DFT results

[DFT (PBE)] BaMnPbBi in Imm2, no. 44, under uniaxial strain of +2.4% in the [001] direction: lattice constant a = 4.524 Å, lattice constant b = 4.617 Å, lattice constant c = 25.49 Å, density = 7.590 g/cm³, mean distance to the nearest neighbour = 3.126 Å, shortest distance from Ba to its first shell of neighbours = 3.575 Å